orthorhombic ordered Zr0.5Ti1.5N [Amm2, orthorhombic] by LDA (remark: doubtful: it includes the strain energy of another functional's geometry) → formation energy per atom -1.61 eV/atom
triclinic Sr2ZnAsBi [P-1, triclinic], Lu replacing Sr (Lu(Sr)) (3-fold site), 1 out of 12 by vdW-DF-cx (remark: doubtful: it includes the strain energy of another functional's geometry) → substitution energy 0.89 eV